Calculated properties

substitutional N at the O site in low-density amorphous InGaZnO$_4$ (ρ = 5.53 g/cm³) (at an O site originally bonded to Ga at 1.86 Å, Zn at 1.94 Å, In at 2.32 Å, In at 2.40 Å) was studied in r2SCAN meta-GGA (remark: a learned potential made the glass; not checked against measurements, and a related check on crystals missed; the RPA puts such levels lower in energy; one site in one model), where its (+/-) transition level below the conduction band equals 0.84 eV.